Computed values

With DFT-HSE06, we obtain for BaSrCa2Sn2 in Pmn21 an energy of mixing ΔE_mix (reference states: BaCaSn and SrCaSn, both in space group Pnma) of 3.302 meV atom⁻¹.